Calculated properties

Formula & Symmetry & System & Method & Remark & off-center displacement of Mg [Å] \\
\hline
monoclinic ZrO2 & P21/c & Mg on Zr's site, charge -2 & r²SCAN & - & 0.11 \\
zinc-blende GeSi & F-43m & Mg on Ge's site, ordered model, neutral, 2 unpaired electrons & r²SCAN & rough, as its electronic state depends on the k-points & 0.00 \\